DFT results

Crystal, Space group, System, Theory, Remark, Result
amorphous gallium zinc oxide with an atomic Ga:Zn ratio of 1:1, -, "O atom (bonded to 2 Ga and 1 Zn; 4.00 Å from the defect) at an O vacancy holding one H (charge +1; as H on metal; the missing O was bonded to 1 Ga and 3 Zn; nearest metals Zn at 2.0 Å, Zn at 2.0 Å, Ga at 2.1 Å, Zn at 2.1 Å and Ga at 3.2 Å)", DFT (r2SCAN), such values missed their lab check; a learned potential made the glass, oxygen-17 quadrupolar coupling C_Q 6.09 MHz; asymmetry η_Q of the quadrupole coupling tensor 0.42
Σ9 (221)[11̄0] symmetric tilt GB in fcc Al with substitutional Ga, -, "0.48 nm² of GB area per Ga atom, stretched perpendicular to the GB plane at 0 K, in-plane lattice parameters fixed, bicrystal of 80 sites, 5.6 Å minimum width, GBs 14 Å apart, strain measured from the undoped bicrystal length, tension taken as positive", RPBE, -, tensile stress at 18% strain 7.5 GPa; tensile stress at 18.75% strain 7.7 GPa
AlRh, Pm3̄m, "vacancy-mediated migration of potassium, substituting for Rh, as a complex with a vacant Rh site", RPBE on r²SCAN geometries, not checked against measurements; may not be converged with the cell's size, "vacancy–solute binding energy, positive for attraction 0.21 eV"
(101) surface of α-cristobalite SiO₂ with 4.9 Q³ silanols/nm², -, "band of the O-H stretch of OH bonded to Hf (mixed with the O-H stretch of OH bonded to Hf and In; one mode per cell) at the reacting site after the step Hf-O-H* + InMe3 → Hf-O-InMe2* + CH4 (earlier: HfCl4 binds at O-H and loses Cl as HCl, then H2O replaces the grafted group's Cl with OH, releasing HCl (three times)), cell covering 1.6 square nanometres", r²SCAN+rVV10, not checked against measurements; the product may have lower forms, IR intensity per cell from the dynamic dipole normal to the surface 27 km/mol
"hydroxylated monoclinic ZrO2(-111), with 4.5 bridging OH per nm²", -, "surface Zr atom (bonded to 6 O and H; 1.8 Å below the adsorbate-free surface's top heavy atom) beside intact adsorbed SiH2(NHtBu)2, coverage 0.75 per nm²", r²SCAN+rVV10, a bond of the surface opens, distance from Zr to its nearest bonded O neighbour 2.06 Å; longest Zr–O bond 2.18 Å; Zr–H bond length 2.14 Å
amorphous phase of In-Ga-Zn-O with 1:3:6 cation stoichiometry, -, "O atom (bonded to 1 Ga and 2 Zn at 1.83 to 1.96 Å), quenched structure 5, no defects", DFT (r2SCAN), such values missed their lab check; a learned potential made the glass, oxygen-17 quadrupolar coupling C_Q -4.07 MHz; asymmetry η_Q of the quadrupole coupling tensor 0.82
pristine (100) facet of Cu, -, "ordered monolayer of the alcohol C10H5F17O (R-OH → RO* + ½ H2, R = 1H,1H,2H,2H-perfluorodecyl), areal density 2.25 nm⁻², 1-molecule supercell", r²SCAN+rVV10 on rev-vdW-DF2 geometries, not checked against measurements, grafting energy per molecule from the vapour onto the ungrafted surface (favourable when negative) -1.45 eV; Φ_bare 4.65 eV
H_O in a-InSnO (In:Sn = 9:1), -, -, hybrid DFT (HSE06), a learned potential made the glass; not checked against measurements; in r2SCAN it would probably ionise first at most sites, "standard deviation across sites of the minimum activation energy for a single hop of H from a metal to a hydroxyl, in the +1 charge state 0.24 eV; site-to-site variation (standard deviation) of the lowest single-step migration energy, H moving among metals at charge +1 0.69 eV"